First-principles data

Ruddlesden-Popper Ba2SnO4 (space group I4/mmm), +2% uniaxial strain along [110], other dimensions held by GGA-PBEsol (remark: doubtful: two programs disagree under PBEsol) => hole effective mass (harmonic mean over directions) 1.833 m₀
NaBaTiBiO6 (space group F-43m), -0.5% biaxial strain in the (001) plane by SCAN+rVV10 (remark: doubtful) => hole effective mass (harmonic mean over directions) 1.313 m₀
H3LiO2 (space group #12), (001) biaxial strain, ε = +0.75% by rev-vdW-DF2 (remark: doubtful) => hole effective mass (harmonic mean over directions) 3.446 m₀
urea phase IV (CH4N2O), at 0.5 gigapascals by rVV10 => hole effective mass (harmonic mean over directions) 3.629 m₀
sodium hydrogen sulfide (space group #67) by DFT-LDA => hole effective mass (harmonic mean over directions) 1.285 m₀
HgK4P2 (space group #166), (11-20) biaxial strain, ε = -0.5% by DFT-LDA (remark: doubtful) => hole effective mass (harmonic mean over directions) 2.138 m₀
carbon disulfide (space group #62) by MGGAC => hole effective mass (harmonic mean over directions) 2.330 m₀
CaGe2S3 (space group #164) by r2SCAN+SOC => hole effective mass (harmonic mean over directions) 0.206 m₀